First-principles data

WC run on rhombohedral In2AlGaO6 (R3) (remark: doubtful: it includes the strain energy of another functional's geometry) finished: energy of mixing ΔE_mix (reference states: InGaO3 and InAlO3, both in space group R3c) = 4.647 meV/atom